Calculated properties

| formula | case | functional | remark | E_m for migration 10 Å away from the lowest-energy site [eV] |
|---|---|---|---|---|
| an extra Cd atom in hydrogenated amorphous silicon nitride (SiN:H) with 20% H | charge 0, mean over cells | PBEsol on r²SCAN geometries | not checked against measurements; the glass is a bond-switching model; a lower path may be missing | 2.32 |